First-principles data

compound & space group & system & expt. & theory & remark & result \\
\hline
Sn$_3$ZnO$_4$ & P4mm, No. 99 & at 6 gigapascals & - & r2SCAN+rVV10 & - & volume 15 Å³ per atom \\
Ru$_2$PbSrO$_6$ & Fm$\bar{3}$m, No. 225 & fixed SrCaRu$_2$O$_6$ cell & - & DFT-PBE & - & average nearest-neighbor distance ⟨d$_{NN}$⟩ 2.134 Å; mean distance between the lead site and the 12 closest atoms 2.787 Å \\
NbTiGe$_2$ & Amm2, No. 38 & biaxial ε$_∥$ = +0.75%, (100) plane & - & r2SCAN+SOC & - & N(E$_F$) 0.428 states/eV per atom; average Fermi velocity 6.010 10⁵ m/s \\
tetragonal hafnium oxide & - & - & HfO2 (phase not stated): electronic permittivity 4 (refractive index squared), refractive index 2.122 (at 589 nm) & DFT-r2SCAN & - & mean clamped-ion dielectric constant 4.729; directionally averaged long-wavelength refractive index 2.175; Δn (n$_e$ − n$_o$) -0.109 \\
Mg2YCP & P4mm & - & - & DFT (LDA) & - & volume 17 Å³ per atom \\
beryllium bromide & Ibam, No. 72 & -2.4% [001] uniaxial strain & - & PBE+D3(BJ) & - & maximum first-shell bond length around beryllium 2.183 Å; average lateral strain 0.568 % \\
AlIn$_2$As$_2$Sb & Imm2, No. 44 & -3% [001] uniaxial strain & - & rev-vdW-DF2 & doubtful: the gap is so narrow that the bands may be crossed or inverted & calculated E$_g$^dir 0.121 eV \\
ordered Ge$_{0.1}$Si$_{0.9}$ & I$\bar{4}$m2, No. 119 & - & - & optB88-vdW & - & electron effective mass m* 0.27 m_e \\
GeSi$_2$N$_4$ & Pm, No. 6 & biaxial ε$_∥$ = -2%, (100) plane & - & GFN1-xTB (tight binding) & - & harmonic mean of the directional hole effective masses 1.982 m_e; E$_{strain}$ 9.361 meV atom⁻¹; average in-plane normal stress (+ tensile, − compressive) -6.416 GPa \\
ordered W$_{0.5}$Mo$_{0.5}$O$_3$ & P2$_1$, No. 4 & biaxial ε$_∥$ = -2%, (001) plane & - & DFT-r2SCAN & - & unit-cell edge length a 3.859 Å; b-axis length 7.443 Å; c-axis lattice parameter 7.699 Å; crystal density 5.643 g/cc; average nearest-neighbor distance ⟨d$_{NN}$⟩ 1.780 Å; min. W–1NN distance 1.769 Å \\
ordered VS$_{1.5}$Se$_{0.5}$ & P$\bar{6}$m2, No. 187 & biaxial ε$_∥$ = +1.5%, (0001) plane & - & PBE+D3(BJ) & - & density of states within about 0.4 eV of the Fermi energy 0.482 states/eV per atom; spin polarization near the Fermi level -20.74 %; largest local magnetic moment (spin contribution) 0.780 Bohr magnetons; E$_{strain}$ 4.491 meV atom⁻¹; average in-plane normal stress (+ tensile, − compressive) 2.990 GPa \\
BiSbSe$_2$Te & - & isolated sheet, biaxially strained in plane by +1% & - & optB86b-vdW & - & ionization potential (IP) 5.8 eV \\
β-InSe & P63/mmc & -4.5% biaxial strain in the (0001) plane & - & PBE+D3(BJ) & - & lowest ω$_{opt}$(Γ) (< 0 if imaginary) 20.01 cm⁻¹ \\
VMnLa$_2$O$_6$ & P4/mmm, No. 123 & - & - & rSCAN & - & density of states within about 0.2 eV of the Fermi energy 0.287 states/eV per atom; spin polarization near the Fermi level 99.92 %; largest local magnetic moment (spin contribution) 3.766 Bohr magnetons \\
ordered W$_{0.75}$Mo$_{0.25}$O$_3$ & Pmm2, No. 25 & biaxial ε$_∥$ = -1.6%, (001) plane & - & DFT-PBE & doubtful & harmonic mean of the directional hole effective masses 1.630 m_e \\
TaTiWC3 & I4mm & - & - & DFT-PBE & - & out-of-plane (c-axis) ρλ product 23.46 10⁻¹⁶ Ω m² \\
MgCd2O3 & P-3m1 & -2% biaxial strain in the (0001) plane & - & MACE-MPA-0 (machine-learned potential) & - & lowest ω$_{opt}$(Γ) (< 0 if imaginary) 90.57 cm⁻¹ \\
Pb8SeTe7 & C2/m & -1.6% uniaxial strain along [010] & - & DFT-PBE & - & maximum first-shell bond length around lead 3.306 Å; average lateral strain 0.503 % \\
NbK$_3$O$_8$ & I$\bar{4}$2m, No. 121 & biaxially strained by +3.6% in the (100) plane, cell otherwise fixed & - & PBE0@PBE & - & calculated E$_g$^dir 5.994 eV \\
HfZrSe2Te2 & - & sheet & - & DFT-PBE & - & density of states within about 0.2 eV of the Fermi energy 0.159 states/eV per atom \\
Ca8MnSi2O14 & C2 & - & - & DFT-r2SCAN & - & largest local magnetic moment (spin contribution) 2.830 Bohr magnetons \\
Ba2GaVO6 & Pmm2 & - & - & DFT-r2SCAN & doubtful & electron effective mass m* 1.09 m_e \\
W3Zr2Si4 & C2/m & - & - & DFT-PBE & doubtful: it includes the strain energy of another functional's geometry & formation enthalpy 0.0 eV per atom \\
Hf$_2$FeKO$_6$ & Amm2, No. 38 & - & - & SevenNet-0 (machine-learned potential) & - & volume 14 Å³ per atom \\
GaIn$_2$PAs$_2$ & Cm, No. 8 & - & - & SCAN & doubtful: it includes the strain energy of another functional's geometry & formation enthalpy -0.3 eV per atom \\
SiGe$_{11}$ & P3m1, No. 156 & -0.75% [11$\bar{2}$0] uniaxial strain & - & DFT-PBEsol & - & calculated energy band gap 0.0 eV \\
GaTlSSe & P$\bar{6}$m2, No. 187 & +2% [1$\bar{1}$00] uniaxial strain & - & PBE+D3(BJ) & - & E$_{strain}$ 1.861 meV atom⁻¹; uniaxial stress (tension positive) 1.199 GPa \\
RuNiSnSi & Pmn21 & +0.8% biaxial strain in the (100) plane & - & DFT-PBE & - & unit-cell edge length a 3.644 Å; b-axis length 6.326 Å; c-axis lattice parameter 5.569 Å; crystal density 7.931 g/cc; average nearest-neighbor distance ⟨d$_{NN}$⟩ 2.415 Å; min. Ru–1NN distance 2.358 Å \\
MgSr$_2$BaGe$_2$O$_8$ & P$\bar{3}$m1, No. 164 & - & - & SevenNet-0+D3(BJ) (machine-learned potential) & - & elastic stiffness c44 46.27 GPa; Poisson's ratio (Hill) 0.265; polycrystalline P-wave velocity 5.679 km/s; aggregate shear-wave velocity V$_S$ 3.213 km/s; Debye temperature Θ$_D$ from the average sound velocity 440.8 K \\
YAl$_2$BN$_4$ & Pm, no. 6 & - & - & DFT-PBEsol & - & calculated energy band gap 1.8 eV \\
CdGa2S4 & Fd-3m & - & - & DFT (LDA) & - & formation enthalpy -0.7 eV per atom \\
NbZrHfN$_3$ & P3m1, No. 156 & - & - & DFT-PBEsol & - & density of states within about 0.2 eV of the Fermi energy 0.364 states/eV per atom \\